tetragonal ZrO2
functional: PBEsol
static dielectric constant ε0: 50.0
experimental value: static permittivity 26 (tetragonal, ceramic, 298 K, at 100 kHz)

BaSrTi2O6 (Fm-3m), (110) in-plane biaxial strain of +0.5%
functional: rigid-ion Morse (force field)
cell volume per atom: 12.6 Å^3/atom

HfZr5N6 (P-6m2), (11-20) in-plane biaxial strain of -1.2%
functional: PET-OMat-S (machine-learned potential)
elastic strain energy: 5.847 meV atom⁻¹
mean biaxial stress (tension positive): -6.348 GPa

MnCo4Ni3 (P-4m2), +1% uniaxial strain along [001]
functional: MEAM (force field)
elastic strain energy: 0.533 meV atom⁻¹
stress along the uniaxial loading direction (positive for tension): 1.537 GPa

TlSbS2 (R-3m)
functional: PET-OMat-S (machine-learned potential)
remark: without LO-TO splitting
highest phonon wavenumber at q = 0 (without LO–TO splitting): 231 1/cm

In3P2Sb (Imm2)
functional: PBE+D3(BJ)
remark: doubtful
Hill shear modulus: 26.54 GPa
aggregate Young's modulus Y (VRH): 68.59 GPa
Poisson's ratio from the Hill-averaged bulk and shear moduli: 0.292
calculated Vickers hardness (empirical relation): 4.007 GPa
polycrystalline P-wave velocity: 4.216 km/s
transverse elastic wave velocity in the polycrystal: 2.284 km/s

InSbSe2Te, isolated sheet
functional: optB86b-vdW
remark: doubtful
electron affinity: 5.16 eV

GaAl3Sb4 (P-4m2)
functional: LDA
hole eff. mass (directional harmonic avg.): 0.140 m0